orthorhombic CeFe2Al10 (111) (Cmcm) (top layer a half layer of Fe, then Al) was studied in r²SCAN, where its site-projected magnetic moment of the outermost Fe atoms equals 2.62 Bohr magnetons and its site-projected magnetic moment of the outermost Ce atoms equals 1.02 Bohr magnetons.
orthorhombic LaCo5 (011) (Imma) (top layer a half layer of Co, then La) was studied in r²SCAN, where its site-projected magnetic moment of the outermost Co atoms equals 2.06 Bohr magnetons.